Simulation summary

* β-ZrF4(100) carrying one extra ZrF4 formula unit, reaction Zr(CO)* + 4 F* → ZrF4(CO)(g) at the added Zr atom (originally bonded to 6 F), 1.54 nm² cell: RPBE//r²SCAN+rVV10 (remark: not checked against measurements) desorption energy of the etch product -0.18 eV